tetragonal N₈Si₅Zr [I4̄], +1.5% biaxial strain in the (001) plane | PBE (remark: doubtful) | electron effective mass m*: 1.19 m_e
trigonal bismuth trioxide [P3̄m1], at 1.5 GPa | PBE0@PBE | computed smallest valence-to-conduction band gap at the same k-point: 3.118 eV [expt.: Bi2O3 (β, tetragonal, P-421c) at ambient pressure: band gap 2.58 eV]